crystal  symmetry  system  lab value  method  remark  result
orthorhombic SrPbHf₂O₆  #38  uniaxial strain ε = -2.4% along [010]  -  HSE06@PBE  -  computed band gap 4.60 eV
trigonal ZrSnS₄  #156  applied [11̄00]–[0001] shear of +4.5%  -  DFT (LDA)  -  computed band gap 0.71 eV
bridgmanite (magnesium metasilicate)  #62  -  formation enthalpy -1445.1 kJ/mol, or -2.9955 eV/atom (perovskite (orthorhombic), 298 K)  DFT-PBE  -  ΔHf -2.58 eV/atom
C (carbon)  -  two-dimensional crystal, ε_biax = +1.2% in plane  -  DFT-PBEsol  -  energy relative to the unstrained structure 9.482 meV/atom; mean normal membrane stress (tension positive) 4.777 N/m
Ti2Zr2MoC5  R3m  +3% biaxial strain in the (0001) plane  -  MACE-MPA-0 (machine-learned potential)  -  volume 11.9 Å3/atom
rhombohedral PtNi₃Al₄  #146  fixed PtNi₃Ga₄ cell  -  LDA (VWN)  -  density of states N(E) averaged over approximately EF ± 0.2 eV 0.285 states/eV per atom
rhombohedral BTO  -  at p = 15 GPa  -  DFT-PBE  -  relative volume variation -10.29 %
hexagonal SnReTe₄  #187  -  -  DFT (LDA)  doubtful: it includes the strain energy of another functional's geometry  ΔHf 0.15 eV/atom